DFT results

Crystal, System, Theory, Remark, Position of the +1/0 charge transition level relative to the valence-band maximum of 4H-SiC [eV]
V_O–2F complex near the SiO2/4H-SiC(11-20) interface, "within non-crystalline SiO2, 0.6 Å from interface no. 1", HISS, one site in one model; one charge is only metastable; includes a wider rearrangement of the stack; its rebonding leaves an atom further out short of a bond; the same calculation in HSE06 missed its lab check, -0.38